Calculated properties

crystal & case & method & remark & In 3d BE shift vs. mean In BE of the defect-free film [eV] \\
\hline
low-density a-InGaZnO$_4$ (ρ = 5.53 g/cm³) & In atom (neighbours O at 2.07, 2.07, 2.11, 2.28, 2.39 and 2.48 Å; nearest metal Zn at 3.10 Å), pristine, quenched model 8 & LAK ΔSCF on r²SCAN geometries & not checked against measurements; a learned potential made the glass & -0.16 \\